DFT results

| Formula | Symmetry | Case | Theory | Remark | Result |
|---|---|---|---|---|---|
| Hf2CrIr | P4/mmm | - | optPBE-vdW | - | density of states within about 0.4 eV of the Fermi level 0.820 states/eV per atom; spin polarisation near the Fermi level -39.00 %; largest spin moment on one atom 1.076 μB |
| CuHfP2 | #129 | Ag replacing Cu, 1 in 8 | PET-OMat-S (machine-learned potential) | - | substitution energy 1.01 eV |
| (111) Ir2Si surface | #225 | 12.9 Å film | r2SCAN+SOC | - | work function 5.16 eV |
| PtNi2Ga | #119 | neutral Ga on the Pt site, 32-atom cell, from the pure elements | DFT (PBEsol) | - | formation energy -0.09 eV |
| RbPd2F5 | #74 | neutral F vacancy (site 2 of 2), 32-atom cell | hybrid DFT (HSE06) | - | density of states within about 0.4 eV of the Fermi level 0.146 states/eV per atom |
| Pt10ZnHgAl4 | Immm | - | PET-OMAD-S (machine-learned potential) | - | volume 14.7 Å³ per atom |
| (010) ordered Ga0.6Al0.4P surface | #44 | 9.6 Å film | DFT (PBEsol) | - | electron affinity 4.69 eV |
| Pb6SnTe7 | #148 | Bi replacing Te (next to 5 Pb and 1 Sn), 1 in 14 | rVV10 | doubtful: it includes the strain energy of another functional's geometry | substitution energy 1.38 eV |
| (10-10) Y2SnC surface | #194 | 15.5 Å film | DFT (r2SCAN) | - | density of states within about 0.2 eV of the Fermi level 0.355 states/eV per atom |
| IrZnGa4 | #140 | neutral Zn on the Ga site, 24-atom cell, from the pure elements | DFT (r2SCAN) | - | formation energy 0.29 eV |
| Y5Pd4In | #123 | - | DFT (PBEsol) | - | bulk modulus 90 GPa |
| TiSnPtS6 | #146 | ultrathin sheet, 2 layers | r2SCAN+rVV10 | doubtful: the cells may differ in a second way, such as a distortion that only some of them made, so their differences needn't come from the stated change | electron affinity 5.67 eV |
| zeta′-Au5Sn | - | Ta replacing Au (next to 10 Au and 2 Sn), 1 in 20 | hybrid DFT (HSE06) | - | density of states within about 0.4 eV of the Fermi level 0.280 states/eV per atom |
| Ag7Cu2In3 | #6 | Sn replacing In (12-fold site), 1 in 9 | HSEsol | - | density of states within about 0.4 eV of the Fermi level 0.235 states/eV per atom |
| MgTiPt6 | #123 | neutral Mg vacancy, 32-atom cell, from the pure elements | DFT (r2SCAN) | - | formation energy 3.38 eV |
| MgO2 | #205 | Pd replacing Mg, 1 in 16 | r2SCAN+D3(BJ)-ATM | - | net spin moment of the cell 2 μB; largest spin moment on one atom 1.299 μB |
| ZnInNO | #29 | - | DFT (r2SCAN) | - | density 6.350 g/cm³; mean distance to the nearest neighbour 2.022 Å; lattice constant a 5.883 Å; lattice constant b 6.830 Å; lattice constant c 5.473 Å; mean distance from In to its 4 nearest neighbours 2.138 Å |
| Zn2SiGeP3Sb | #1 | - | DFT (LDA) | - | volume 20.5 Å³ per atom |
| La4RuCu2Au | #25 | - | hybrid DFT (HSE06) | - | volume 25.9 Å³ per atom |
| Cr2Rh5 | C2/c | (001) surface, 6.7 Å film | DFT (PBEsol) | - | net magnetic moment 0.27 μB per atom |
| LaPd4P2 | #136 | - | optB88-vdW | - | density of states within about 0.4 eV of the Fermi level 0.617 states/eV per atom |
| SrAg2SbAs | #129 | - | DFT (PBEsol) | doubtful | density of states within about 0.2 eV of the Fermi level 0.403 states/eV per atom |
| (11-20) Au4In2Sb surface | #166 | 7.2 Å film | hybrid DFT (HSE06) | - | work function 4.36 eV |
| (11-20) MgHf2C surface | #166 | 9.8 Å film | DFT (PBEsol) | - | surface energy 2.23 J/m² |